Computed values

- VCr₂Mn [I4/mmm], (100) slab, 10.0 Å slab: optB86b-vdW (remark: doubtful: it includes the strain energy of another functional's geometry) surface energy 3.5 J/m2
- LiSrCuF₆ [P312], neutral interstitial helium atom, simulation box of 27 atoms: TM net spin moment of the cell 6 μB, largest spin moment on one atom 1.148 μB
- Ag₂S₃ [Fdd2], copper atom occupying a silver lattice site, 1/12 substitution: HSE06 (remark: doubtful: it includes the strain energy of another functional's geometry) substitution energy -0.1 eV
- Au₃In₃S₃TeSe₂ [Cm]: r²SCAN (remark: doubtful: this method may have relaxed the cell to another structure than the given one) formation energy -0.3 eV/atom
- Au₇CuIn₂Sb₂ [Fmmm], silver atom occupying a gold lattice site (6-fold site), 1/14 substitution: PBEsol density of states within about 0.4 eV of the Fermi level 0.379 states/eV per atom
- H8N2ClF [F-43m]: RPA@r2SCAN formation energy -0.7 eV/atom
- Sr2PtI [P21/m], (100) surface, 12.3 Å film: r²SCAN mean distance to the nearest neighbour 3.142 Å, distance between the film's outermost nuclei 10.32 Å, shortest distance between two atoms 2.849 Å
- MoCu [P4/mmm], (110) slab, 5.4 Å slab: r2SCAN+rVV10 (remark: doubtful: it includes the strain energy of another functional's geometry) surface energy 3.0 J/m2
- RbFeO6I [P312], (11-20) surface, 10.1 Å film: rMS-RPBEl electron affinity 5.8 eV
- V8Ir [I4/mmm], (100) surface, 8.9 Å film: r²SCAN density of states within about 0.2 eV of the Fermi level 1.150 states/eV per atom
- Sr₂Ni₂As₂N [C2/m], (010) slab, 4.0 Å slab: PBEsol density of states within about 0.2 eV of the Fermi level 0.594 states/eV per atom
- WNi3 [P63/mmc], (0001) surface, 4.2 Å film: PBEsol density of states within about 0.2 eV of the Fermi level 0.742 states/eV per atom
- TiPt₈ [I4/mmm]: AM05 density of states within about 0.4 eV of the Fermi level 0.848 states/eV per atom
- V₄SiSb₂ [I4/mcm], (101) slab, 4.2 Å slab: HSE06 (remark: doubtful: it includes the strain energy of another functional's geometry) surface energy 1.4 J/m2
- MgCu2Zn4 [R-3m], (0001) surface, 12.4 Å film: PBEsol density of states within about 0.2 eV of the Fermi level 0.298 states/eV per atom
- IrPdZnSn [I-4m2], neutral zinc antisite on the iridium site, simulation box of 32 atoms: r²SCAN density of states within about 0.4 eV of the Fermi level 0.396 states/eV per atom
- AlCl₃, zinc atom occupying an aluminum lattice site in a sheet, 1/8 substitution: PBEsol net spin moment of the cell 1 μB, largest spin moment on one atom 0.088 μB
- Ir₂CuZn [P4mm], (110) slab, 7.7 Å slab: LDA work function 4.8 eV
- Co₂Pt₃Ni [P-3m1], (0001) slab, 12.9 Å slab: PBEsol (remark: doubtful) spin polarisation near the Fermi level -65.73 %
- NaMg₂AlS₄ [I-42m], indium atom occupying an aluminum lattice site, 1/8 substitution: r²SCAN theoretical widest gap near the Fermi level 3.873 eV, theoretical gap between filled and empty levels 3.873 eV
- PdPtNi₂GeTi [P4mm]: optPBE-vdW theoretical band gap 0.0 eV
- AgCu2Al2 [P4/mbm], (101) surface, 10.3 Å film: r²SCAN surface energy 1.2 J/m2
- wurtzite InAs [P6₃mc], lead atom occupying an indium lattice site, 1/24 substitution: LDA (remark: doubtful) net spin moment of the cell 0.006 μB, largest spin moment on one atom 0.000 μB
- InGaZnO₄ [R3m], (11-20) slab, 6.6 Å slab: r²SCAN ionization potential 6.5 eV